Task: estimate the DLPNO-CCSD(T)/CBS//B3LYP-D4 plus ωB97M-V/SMD solvation result for the rupture of the silicon–chlorine bond in Si(OSiH3)(OH)2-Cl (a molecular model of SiO2 with residual chlorine) by the HF2⁻ ion in aqueous medium (associative pathway, 3 additional explicit waters, etchant concentration 1 mol/L) (remark: this method missed its lab check; the change with temperature is unreliable).
Answer: common logarithm of the transition-state theory (TST) rate per bond per second in 1 molar etchant at 80 °C 6.6